Computed values

A Ga atom (bonded to 5 O; to 4 O without the defect; 3.94 Å from the defect) at an O vacancy (charge +2; the missing O was bonded to 1 In and 2 Ga; nearest metals In at 1.8 Å, Ga at 2.1 Å, Ga at 2.9 Å, Zn at 3.2 Å and Ga at 3.3 Å) in amorphous In-Ga-Zn oxide (In:Ga:Zn = 1:2:1) was studied in r²SCAN (remark: not checked against measurements; a learned potential made the glass; without the cell's charged background, about 0.2 eV higher per unit of positive charge; with the core hole its sign may differ), where its initial-state Ga 1s binding-energy shift (relative to its element's mean in the defect-free film) equals -0.03 eV and its initial-state Ga 1s binding-energy shift (relative to the same atom without the defect) equals 0.13 eV.
AlH(CH3O)(ads) → Al(CH3O)(ads) + H(ads) on Al-terminated Al3Ta(110) was studied in harmonic transition-state theory on rev-vdW-DF2 (remark: this method missed its lab check on barriers; the saddle is mainly another motion than the bond's breaking), where its log10 of the forward rate constant in s⁻¹ (200 °C) equals 4.1, its log10 of the forward rate constant in s⁻¹ (300 °C) equals 5.7, its log10 of the forward rate constant in s⁻¹ (400 °C) equals 6.8 and its log10 of the backward rate constant in s⁻¹ (300 °C, per site at unit coverages) equals 13.1.
Within r2SCAN+rVV10, wz-Al0.67Sc0.33N:Ca,Si with 4.17% Ca and 4.17% Si as percentages of all cation sites (no applied stress, one SQS realization with cell contents Al28Sc16Si2Ca2N48, uniformly poled (one domain)) is found to have a clamped-ion piezoelectric constant e33 of -0.52 C/m², an internal-strain part of the piezoelectric constant e33 of 2.89 C/m² and a clamped-ion elastic constant C33 of 361 GPa.
The reaction Si-C + NH3 → Si-NH2 + H-C of one molecule with one Si-C bond in a-SiCN:H with 21 at.% H (modeled as Si46N32C26H28) (attack at Si bearing 1 H and 3 C, at one 1.96 Å bond selected for a low-energy TS, leaving C attached to 4 Si with its other bonds at 87°, 99° and 117° to this one) was studied in r2SCAN on r2SCAN+rVV10 geometries (remark: the same calculation in r2SCAN+rVV10 missed its lab check on reaction energies; the glass is a bond-switching model; this glass's gap and easiest reactions may be those of defects), where its reaction energy (from the free gas and the empty glass, negative if favourable) equals -0.43 eV.
Within HSE06+D3(BJ)//r2SCAN+rVV10, monolayer h-BN (remark: a thin slab's edges, which may be those of its other face) is found to have a valence band maximum relative to the vacuum level of -6.57 eV and a conduction band minimum relative to the vacuum level of -0.90 eV.
An O atom (bonded to 1 In, 1 Ga and 1 Zn; 3.79 Å from the defect) at an O vacancy holding one H (charge -1; as H on metal; the missing O was bonded to 2 In, 1 Ga and 1 Zn; nearest metals In at 1.5 Å, In at 1.8 Å, In at 2.6 Å, In at 2.8 Å and Ga at 3.4 Å) in amorphous 2:3:1 indium-gallium-zinc oxide was studied in LAK on r2SCAN geometries (remark: such values missed their lab check; a learned potential made the glass; metals trap two of the electrons, and in HSE06 such forms are almost never as stable as charge +1), where its quadrupole coupling C_Q of ¹⁷O equals -4.40 MHz.
Within ωB97X-D3(BJ), gaseous IrCp(CO)(N2) (name: carbonyl(cyclopentadienyl)(dinitrogen)iridium) is found to have a zero-point energy of 2.784 eV.
Cd substituting for Al at the Σ5 (210)[001] symmetric tilt grain boundary in fcc Al (one Cd atom per 0.18 nm² of boundary, pulled along its normal at 0 K with the lateral lattice held, 32-site bicrystal 4.0 Å across at its narrowest with boundaries 15 Å apart, strain counted from the clean bicrystal's length, tension positive) was studied in RPBE, where its normal stress (at 14.25% strain) equals 6.1 GPa.